Simulation summary

Within ωB97M-V//ωB97X-D3(BJ), gaseous ZrCl2(OMe) (name: dichloro(methoxo)zirconium) is found to have a Zr 4d character of the excess-electron orbital in the relaxed anion of 58 %, a Zr 5s character of the excess-electron orbital in the relaxed anion of 38 % and a r_rms (added-electron orbital, anion at its optimized geometry) of 2.0 Å.